First-principles data

rhombohedral GaMg3La4 (space group R-3m), -1.5% [1-100] uniaxial strain by DFT-PBEsol (remark: without LO-TO splitting) -> top zone-centre optical mode 215 cm-1
rhombohedral SnAg2Ba (space group R-3m) by DFT-PBEsol (remark: without LO-TO splitting) -> top zone-centre optical mode 151 cm-1
tetragonal Ga2SbS4 (space group I4/m), (001)-plane biaxial strain: +1.6% by DFT-PBEsol (remark: without LO-TO splitting) -> top zone-centre optical mode 383 cm-1
tetragonal SnPt6Mg (space group P4/mmm) by DFT-PBEsol (remark: without LO-TO splitting) -> top zone-centre optical mode 297 cm-1
CuGeAs2 (space group I-42d) by DFT-PBEsol (remark: without LO-TO splitting) -> top zone-centre optical mode 254 cm-1
monoclinic Se2Te (space group C2) by r²SCAN+D3(BJ) (remark: doubtful: it relaxed to a cell whose proportions differ from the given one's by over 8%; without LO-TO splitting) -> top zone-centre optical mode 198 cm-1
monoclinic Ga4MgO7 (space group C2/c) by GFN1-xTB (tight binding) (remark: without LO-TO splitting) -> top zone-centre optical mode 645 cm-1
trigonal VZrS3Se (space group P3m1) by rVV10 (remark: without LO-TO splitting) -> top zone-centre optical mode 350 cm-1